At the DFT-HSE06 level, N substituting for O (site 1 of 3) in La2Si2O7 (C2/m) (1 in 21) (remark: doubtful) shows a computed widest DOS gap near the Fermi level EF of 2.851 eV.
According to r²SCAN+SOC, an Er-for-Sr substitution in rock salt SrO (doped with 25% erbium) (remark: doubtful) has a total magnetic moment per cell of 2.624 μB, a maximum site-projected spin moment of 2.438 μB and a maximum on-site orbital magnetic moment (absolute value) of 1.211 μB.
According to DFT-r2SCAN, the (10-10) surface of Pd2NiAu (R-3m) (6.4 Å film) has a surface energy of 1.6 J/m^2.
At the optPBE-vdW level, Ce2 Gd1 Mn6 Si6 (Fmmm, #69) shows a density of electronic states g(E) within roughly 0.4 eV on either side of the Fermi level of 1.282 states/eV per atom, a spin polarization around the Fermi energy of 2.21 % and a maximum site-projected spin moment of 6.766 μB.
According to rVV10, a 2D sheet of H4 I1 P1 (P4/nmm, #129) (thickness of 2 layers) has an EA of 3.6 eV.
According to MACE-MPA-0 (machine-learned potential), an Al-for-Co substitution in cubic Laves phase TiCo2 (site fraction 1/16) has a substitution energy of -0.6 eV.
At the r²SCAN+rVV10 level, Ni substituting for Bi in MgBi2O6 (P42/mnm) (1 in 8) shows a total magnetic moment per cell of 1 μB and a maximum site-projected spin moment of 0.162 μB.
At the DFT-HSE06 level, a (010)-oriented surface of S1 Se1 Zr1 (Pnma, #62) (7.7-Å-thick slab) shows an ionisation energy of 6.1 eV.
According to DFT-PBEsol, a neutral Mn vacancy defect (site 1 of 4) in Al1 Mn8 Ti3 (P3m1, #156) (supercell size: 36 atoms, reference: pure elements) has an energy of formation of 3.0 eV.
According to optB88-vdW, an Al-for-Zn substitution (site 2 of 4) in Hg2 S3 Se3 Zn4 (P1, #1) (site fraction 1/8) (remark: doubtful: it includes the strain energy of another functional's geometry) has a substitution energy of 0.1 eV.
In experiments on Cr (Im-3m), the work function is 4.51 eV (mean of literature values). At the r²SCAN+rVV10 level, a (311)-oriented surface of Cr (Im-3m, #229) (6.4-Å-thick slab) shows an electron work function of 4.3 eV.
At the DFT-HSE06 level, a Rb-for-Ba substitution in Ba1 K1 Sb1 (P6_3/mmc, #194) (site fraction 1/12) shows a computed widest DOS gap near the Fermi level EF of 0.875 eV and a computed occupied-unoccupied gap of 0.000 eV.